crystal	space group	case	method	remark	surface energy [J m-2]
Th3Pt4	R-3	(01-12) surface	r²SCAN	-	1.34
TaGaSi(111) slab	Fdd2	-	r²SCAN	-	1.87
BaSi	Cmcm	(010) surface	r²SCAN	-	0.30
Sc4Os3In	Cmmm	(100) surface	r²SCAN	-	1.92
Ni6IrSb(211) slab	Fm-3m	-	r²SCAN	-	1.88
In2SnS4(001) slab	Pnma	-	r2SCAN+rVV10	-	0.44
LiScRh4Ga2(01-18) slab	R-3m	-	r²SCAN	-	1.75
Zr2O(100) slab	I4_1/amd	-	r²SCAN	-	1.52
Zr3InC2Bi(001) slab	P2_1/m	-	r²SCAN	-	0.42
samarium zirconate(111) slab	Fd-3m	-	r²SCAN	-	1.08
holmium digallide(0001) slab	P6/mmm	-	r²SCAN	-	1.64
V5O4	C2/m	(10-1) surface	r²SCAN	-	1.83
Gd8MnGa7O24(10-1) slab	P2_1/c	-	r²SCAN	-	1.56
LiMg11Zn4Te16(312) slab	I-42m	-	r²SCAN	-	0.44
AlB2-type ZrB2	P6/mmm	(10-12) surface	r²SCAN	-	3.54
TiTa6CrP8(110) slab	Cmm2	NM calculation	GGA-PBEsol	-	2.54
Mg2Zn3O5(120) slab	Pna2_1	-	r²SCAN	-	1.25
CaLaAlSiO6	F-43m	(210) surface	r²SCAN	-	1.75
Cu2PtSiSe4(111) slab	I-42m	-	r²SCAN	-	0.21
lanthanum fluoride selenide(10-10) slab	P6_3/mmc	-	r²SCAN	-	0.61
InGa3Se5(11-1) slab	P1	-	r2SCAN+rVV10	-	0.47
germanium dibromide(102) slab	Pnma	-	r2SCAN+rVV10	-	0.11
CaSc2S4(100) slab	Pnma	-	r²SCAN	-	0.59
Li8HgSn11Br32(11-2) slab	C2/m	-	r²SCAN	perhaps lowered by a distortion	0.11